First-principles data

According to DFT-PBEsol, ZrOsIrAl in #216 has a lowest optical phonon at the zone centre (negative if imaginary) of 171.6 cm⁻¹.

At the DFT-PBEsol level, ScAgTiS4 in #74 shows a lowest optical phonon at the zone centre (negative if imaginary) of 52.50 cm⁻¹.

At the DFT (LDA) level, stannite Cu2HgSnS4 ((001) plane strained biaxially by +1.5%) shows a lowest optical phonon at the zone centre (negative if imaginary) of 44.10 cm⁻¹.

At the optB88-vdW level, Br (bromine) in #14 shows a lowest optical phonon at the zone centre (negative if imaginary) of -37.80 cm⁻¹.

According to DFT-PBEsol, MgPb3Sn2Se6 in #156 (shear strain of +3.6% between the [11-20] and [1-100] directions) has a lowest optical phonon at the zone centre (negative if imaginary) of 28.83 cm⁻¹.

At the PET-OMAD-S (machine-learned potential) level, Ag2CdSnSe2Te2 in #42 shows a lowest optical phonon at the zone centre (negative if imaginary) of 25.42 cm⁻¹.

At the DFT-HSE06 level, Ag2CdSnS3Se in #8 shows a lowest optical phonon at the zone centre (negative if imaginary) of 39.31 cm⁻¹.

At the MACE-MPA-0 (machine-learned potential) level, L21-TiNi2Al shows a lowest optical phonon at the zone centre (negative if imaginary) of 132.7 cm⁻¹.